Q: What does ωB97X-D3(BJ) give for the reactant complex of the gas-phase protolysis Rh(EtCp)(chd) + HCOOH → Rh(HCOO)(chd) + EtCpH (singlet; EtCpH: 1-ethylcyclopentadiene, chd: 1,3-cyclohexadiene)?
A: The Rh-C distance (bond that the reaction breaks) is 2.20 Å, the Rh-C Mayer bond order (bond that the reaction breaks) is 1.88, the H-O distance (bond that the reaction breaks) is 0.99 Å, the H-O Mayer bond order (bond that the reaction breaks) is 0.89, the Rh-O distance (bond that the reaction forms) is 3.50 Å and the Rh-O Mayer bond order (bond that the reaction forms) is 0.00.

Q: What does r2SCAN+rVV10 give for the band of the Si-H stretch of SiH bonded to two Si and Sn (one mode per cell) at the reacting site after the step H* + H* → H2(g) (at neighbouring atoms of two dimers in one row (Si-H and Sn-H)) on H-covered Si(001)-2×1 (2.4 nm² cell) (remark: not checked against measurements; the product may have lower forms)?
A: The infrared intensity (per cell, field normal to the surface) is 17 km/mol.

Q: What does ωB97M-V/C-PCM//B3LYP-D4 give for Si-O bond breaking by OH⁻(aq) in SiO2 modeled as a SiF3-OSiH3 cluster (associative attack at 1 molar etchant, with 2 more water molecules included explicitly) (remark: this method missed its lab check)?
A: The Gibbs energy barrier at 25 °C (largest rise from the reactants or any minimum reached first) is 73.7 kJ/mol and the log10 of the Eyring rate per bond in s⁻¹ (25 °C, 1 mol/L of etchant) is -0.1.

Task: estimate the PBE0-D3(BJ)//ωB97X-D3(BJ) result for the gas-phase reaction Cu[MeC(NMe)2] + O → Cu(CH3NC(CH2)NCH3) + OH (Me-amd: N,N'-dimethylacetamidinate) (remark: the same calculation in ωB97M-V missed its lab check on transition metals' reaction enthalpies).
Answer: reaction enthalpy at 298 K -34.1 kJ/mol

Task: estimate the r2SCAN result for vacancy-assisted osmium migration in ditungsten carbide (W2C) (P-31m) (occupying the W lattice site, associated with a missing W atom).
Answer: Bader charge of Os (at the transition state) -0.16 e, magnetic moment of Os (at the transition state) 0 μB, relaxation volume (at the transition state) -4.6 Å³, shortest Os-C distance (at the transition state) 2.09 Å and shortest Os-W distance (at the transition state) 2.64 Å

Task: estimate the transition-state theory on RPBE with r2SCAN+rVV10's prefactor result for a single Ir atom adsorbed at an A-type, square-microfaceted step of Os(0001) (remark: the same calculation in r2SCAN+rVV10 missed its lab check on barriers; the prefactor is assumed, and may be tenfold off).
Answer: rate per path of descending the step by exchange (25 °C) 9.9e-06 s⁻¹, rate per path of descending the step by exchange (100 °C) 0.032 s⁻¹, rate per path of descending the step by exchange (250 °C) 330 s⁻¹ and rate per path of descending the step by exchange (400 °C) 55000 s⁻¹

Q: What does LC-ωPBE-D3(BJ)/SMD//B3LYP-D4 give for the aqueous cleavage of the Si-O bond of SiF3-OSiH3 (a cluster model of SiO2) by F⁻ (no further explicit waters, etchant at 1 mol/L, associative path) (remark: this method missed its lab check; the change with temperature is unreliable; rough, as its top isn't a saddle; with so few waters the barrier may be far off)?
A: The log10 of the Eyring rate per bond in s⁻¹ (80 °C, 1 mol/L of etchant) is -9.9.

Task: estimate the HSE06 result for a substitutional gallium impurity at the bismuth site in BiSbTe3 (P2/m) (alloy with ordered site occupancies) (remark: a further charge may be stable; a charge may not be stable; this method missed its lab check).
Answer: highest stable charge 0.00 e

Q: What does r2SCAN+rVV10 give for a capacitor at V = 0 (film: wurtzite Al0.67Sc0.33N (0001), both electrodes: TiN (111) with Ti termination) (8 cation planes thick, ordered alloy with zigzag chains of the rarer cation, rock-salt TiN strained to fit the film, abrupt single-domain model, polarized from bottom to top, with one N vacancy in the layer of cation plane 4 from the bottom, one per 55 Å², neutral cell, planes counted from the interface that the polarization points away from) (remark: not checked against measurements; the electrode is strained by up to 5.6%)?
A: The mean cation Bader charge in cation plane 1 is 2.14 e, the mean cation Bader charge in cation plane 2 is 2.22 e, the mean cation Bader charge in cation plane 3 is 2.22 e, the mean cation Bader charge in cation plane 4 is 1.98 e, the mean cation Bader charge in cation plane 5 is 2.22 e and the mean cation Bader charge in cation plane 6 is 2.22 e.

Task: estimate the r2SCAN result for the aluminum-silicon pair (Al(Hf)–Si(Hf)) in ferroelectric orthorhombic hafnium oxide (charge -1, C1 symmetry, local vibrational mode: the 2nd highest of 3, mainly a stretch of O-Si) (remark: its lab check passed, but had no case like this).
Answer: harmonic wavenumber 888 cm-1, harmonic wavenumber (³⁰Si in place of ²⁸Si at the defect's Si) 884 cm-1 and harmonic wavenumber (¹⁸O in place of ¹⁶O at an O 1.66 Å from the defect's Si) 858 cm-1

Task: estimate the r2SCAN result for Li_i at the core of the undissociated screw dislocation in indium phosphide (InP) (F-43m) (Burgers vector 1/2⟨110⟩, line along ⟨110⟩, core structure: glide set, reconstructed with a double period, one defect per 16.7 Å of line).
Answer: distance from Li to its nearest atom (in the bulk, charge +1) 2.54 Å and Löwdin charge of Li (in the bulk, charge +1) 0.75 e

Q: What does r2SCAN give for Si-doped InSb (F-43m, 4.5×10²⁰ cm⁻³, 3.12% of Sb sites substituted) (r2SCAN+rVV10-optimized lattice of the undoped material, ordered uncharged dopants) (remark: the same calculation in HSE06 missed its lab check)?
A: The change from spin-orbit coupling in the optical effective mass (undoped host with as many holes in rigid bands) is 25 %.

Q: What does r2SCAN give for an O atom (bonded to 2 Ga and 1 Zn; 3.60 Å from the defect) at interstitial H (charge +1; as a hydroxyl; nearest metals Ga at 2.4 Å, Ga at 2.5 Å, Ga at 2.9 Å, Ga at 3.0 Å and Ga at 3.0 Å) in amorphous GaZnO_x (Ga/Zn = 5/1) (remark: such values missed their lab check; a learned potential made the glass)?
A: The quadrupole coupling C_Q of ¹⁷O is 4.78 MHz and the field-gradient asymmetry η is 0.53.

Task: estimate the r2SCAN+rVV10 result for BCl3 on the fluorinated (111) surface of bixbyite Y2O3 carrying 9.3 F atoms per nm² (coverage 0.52 × 10¹⁴ cm⁻², molecular state) (remark: not checked against measurements; one of several forms of this termination).
Answer: adsorption energy (negative if bound) -2.75 eV

Q: What does HSE06 on r2SCAN geometries give for a Zn atom (bonded to 4 O; 3.55 Å from the defect) at interstitial H (charge -1; as H on metal; nearest metals Zn at 1.6 Å, Zn at 2.4 Å, In at 2.7 Å, In at 3.3 Å and In at 3.4 Å) in amorphous InZnO_x (In/Zn = 2/1) (remark: such values missed their lab check; a learned potential made the glass; usually not the lowest form at this charge; the sign means little, as η is near 1)?
A: The quadrupole coupling C_Q of ⁶⁷Zn is -20.4 MHz.

Q: What does PBEsol give for the band of the bend of CH bonded to two C and W (the 6th highest in wavenumber of 7 such; one mode per cell) at the reacting site after the step aniline → NHPh* + H* (aniline dissociates at a bond to H) on pristine W(110) slab (cell area 1.1 nm²) (remark: such values missed their lab check in r2SCAN+rVV10; the product may have lower forms)?
A: The harmonic wavenumber is 761 cm-1.